Simulation summary

Ca2PtAu (space group P21/m), (010) surface, 8.8 Å film / SCAN+rVV10 (remark: doubtful: it includes the strain energy of another functional's geometry) / surface energy per unit area: 1.05 J/m2
BaSrCuGe (space group R3m), (11-20) surface, 4.3 Å film / DFT-r2SCAN / surface energy per unit area: 0.59 J/m2
Al5TaTi4 (space group P4/mmm), (110) face, 7.9 Å thick layer / EAM (force field) / surface energy per unit area: 1.14 J/m2
MnP-type vanadium(II) sulfide, (010) face, 4.7 Å thick layer / DFT-r2SCAN / surface energy per unit area: 0.78 J/m2
GaCa2GeAs (space group P21/m), (010) face, 4.1 Å thick layer / TM (remark: doubtful: it includes the strain energy of another functional's geometry) / surface energy per unit area: 0.73 J/m2
Sc3BC3 (space group P4/mmm), (110) face, 11.7 Å thick layer / DFT (LDA) (remark: doubtful: it includes the strain energy of another functional's geometry) / surface energy per unit area: 1.51 J/m2
SnAu2In2 (space group P21/m), (010) face, 4.7 Å thick layer / BEEF-vdW (remark: doubtful: it includes the strain energy of another functional's geometry) / surface energy per unit area: 0.44 J/m2
VNiGe (space group Pnma), (010) surface, 7.2 Å film / HSEsol (remark: doubtful: it includes the strain energy of another functional's geometry) / surface energy per unit area: 1.92 J/m2
Ba2Sr3Pd (space group Immm), (010) surface, 11.9 Å film / DFT-PBEsol / surface energy per unit area: 0.41 J/m2
Zn3HgSe4 (space group P3m1), (11-20) face, 6.1 Å thick layer / N12 (remark: doubtful: it includes the strain energy of another functional's geometry) / surface energy per unit area: 0.18 J/m2
Au3In2Bi2 (space group C2/m), (001) surface, 5.7 Å film / SG4 (remark: doubtful: it includes the strain energy of another functional's geometry) / surface energy per unit area: 0.34 J/m2
Nb3W2Mo (space group P4mm), (110) surface, 6.8 Å film / HSE12+SOC (remark: doubtful: it includes the strain energy of another functional's geometry) / surface energy per unit area: 3.17 J/m2
Zn2AuCa (space group Cmcm), (001) face, 10.2 Å thick layer / BEEF-vdW (remark: doubtful: it includes the strain energy of another functional's geometry) / surface energy per unit area: 0.80 J/m2
Ga2PtY2 (space group C2/m), (010) face, 4.3 Å thick layer / DFT-r2SCAN / surface energy per unit area: 1.49 J/m2
Cd5STe4 (space group Imm2), (100) face, 4.5 Å thick layer / WC (remark: doubtful: it includes the strain energy of another functional's geometry) / surface energy per unit area: 0.30 J/m2
Ti3GeC (space group Cmcm), (110) face, 6.0 Å thick layer / DFT-r2SCAN / surface energy per unit area: 2.53 J/m2
Zr3Hf2ScN6 (space group C2/m), (010) face, 4.8 Å thick layer / PET-OMAD-S (machine-learned potential) / surface energy per unit area: 3.21 J/m2
AlB2-type Ga2Ba (space group P6/mmm), (11-20) face, 17.5 Å thick layer / DFT-HSE06 (remark: doubtful: it includes the strain energy of another functional's geometry) / surface energy per unit area: 0.89 J/m2
TiPd2In (space group P63/mmc), (10-10) surface, 7.6 Å film / optPBE-vdW (remark: doubtful: it includes the strain energy of another functional's geometry) / surface energy per unit area: 1.53 J/m2
Zn2Pt2Ti (space group C2/m), (001) face, 13.3 Å thick layer / DFT-PBEsol / surface energy per unit area: 1.50 J/m2
ZnIrMg (space group I4mm), (110) face, 17.8 Å thick layer / MS-B86bl (remark: doubtful: it includes the strain energy of another functional's geometry) / surface energy per unit area: 1.54 J/m2
Sc4Cu2ZnAl (space group R-3m), (11-20) surface, 4.6 Å film / DFT-r2SCAN / surface energy per unit area: 1.39 J/m2
Cs2CaF4 (space group I4/mmm), (001) surface, 22.1 Å film / r²SCAN+SOC / surface energy per unit area: 0.16 J/m2
Co2Fe (space group C2/m), (110) face, 10.2 Å thick layer / DFT-r2SCAN / surface energy per unit area: 2.75 J/m2